Simulation summary

LAK on r²SCAN geometries predicts that a Ga atom (bonded to 4 O; 3.18 Å from the defect) at an O vacancy holding one H (charge -1; as H on metal; the missing O was bonded to 2 Ga and 2 Zn; nearest metals Zn at 1.3 Å, Zn at 1.6 Å, Ga at 2.3 Å, In at 2.8 Å and Ga at 3.2 Å) in melt-quenched amorphous InGaZnO4 (quench rate 3 K/ps) (remark: such values missed their lab check; a learned potential made the glass; it may ionize in a larger cell; metals trap two of the electrons, and in HSE06 such forms are almost never as stable as charge +1) has a ⁷¹Ga quadrupole coupling C_Q (eQV_zz/h) of 21.0 MHz.